| compound | space group | case | functional | result |
|---|---|---|---|---|
| Hf4AuZnC2 | #187 | boron at the carbon position (B_C), 1-in-8 replacement | r²SCAN+D3(BJ)-ATM | N(E) within ~0.4 eV of EF 0.563 states/eV per atom |
| Na4SnSe4 | #114 | (0 0 1) surface, t_film = 10.9 Å | PBEsol+D3(BJ) | electron affinity 3.97 eV |